Computed values

Compound & Symmetry & System & Theory & Result & observed \\
\hline
AgGeP & R3m, #160 & lattice parameters set to AuGeP values & DFT (r2SCAN) & frequency of the lowest Γ-point optical mode (negative values denote imaginary frequencies) 62.69 cm⁻¹ & - \\
alpha-SrSiO$_{3}$ & C2/c, #15 & - & DFT (r2SCAN) & frequency of the lowest Γ-point optical mode (negative values denote imaginary frequencies) 89.43 cm⁻¹; mean electronic dielectric constant ε$_{∞}$ 2.635; orientationally averaged refractive index in the long-wavelength limit 1.623 & refractive index = 1.599 (at 589 nm, least principal value) \\